Simulation summary

Formula; Space group; Case; Theory; Remark; Result
Er1 In1 O3; Ibca; -; HSE06; 4f levels left out; "calculated smallest direct band-gap energy Eg,dir 3.62 eV; calculated E_gap with SO coupling 3.62 eV"
Co1 Sc2; I4/mcm; double counting: fixed, bands: r2scan, kelvin: 600; r2SCAN+DMFT at 600 K with a fixed double counting; -; sensitivity of the electrical resistivity to a factor-of-ten decrease in the assumed scattering rate 88 %
Mg2Cd2Te3Se; C2; (210) surface; r2SCAN+rVV10; -; surface energy per unit area 0.45 J/m²
VO2F; Cmcm; -; r2SCAN+rVV10; -; "density ρ 3.65 g/cc; energy of cohesion 5.51 eV per atom"